Calculated properties

trigonal ScGe2BiTe5 [P3m1, trigonal] was studied in B1WC, where its calculated direct band gap equals 1.249 eV. Within TASK, C8H10N2 [P21/c] is found to have a calculated direct band gap of 7.318 eV. Within r2SCAN+D4, C11H13ClN2O [P-1] (+1.5% uniaxial strain along [100]) is found to have a calculated direct band gap of 3.345 eV. monoclinic La4SiGeBr4 [P2/m, monoclinic] (shear strain of +3.6% between the [100] and [010] directions) was studied in HSE06+D3, where its calculated direct band gap equals 0.633 eV, its elastic strain energy equals 3.418 meV atom⁻¹ and its shear component of the stress tensor equals 0.894 GPa.